{"compound": "pristine Ni(111)", "system": "ordered monolayer of the alcohol C4H10O (R-OH → RO* + ½ H2, R = butyl), grafting density 3.85 molecules/nm², 1 per simulation cell", "method": "BEEF-vdW on rev-vdW-DF2 geometries", "remark": "not checked against measurements; uncertain by about 0.2 μB", "spin moment change Δms of the FM slab on coating [μB per molecule]": 0.2}
{"compound": "bare Co(0001)", "system": "ordered monolayer of the phosphonic acid C18H39O3P (R-PO(OH)2 → RPO3H* + ½ H2, R = octadecyl), 4.76 molecules per nm², 1 per cell", "method": "rev-vdW-DF2", "remark": "not checked against measurements; uncertain by about 0.2 μB", "spin moment change Δms of the FM slab on coating [μB per molecule]": 0.0}